tetragonal In2Mg (P4/mmm) / r²SCAN, from the optical spectrum / Drude plasma frequency: 7.82 eV
ZrCl3 (P63/mcm) / r²SCAN, from the optical spectrum / Drude plasma frequency: 2.77 eV
tetragonal Ba2Bi (I4/mmm) / r²SCAN+rVV10, from the optical spectrum / Drude plasma frequency: 1.91 eV
cubic Br6Cs2Sb (Fm-3m) / r²SCAN+rVV10, from the optical spectrum / Drude plasma frequency: 1.45 eV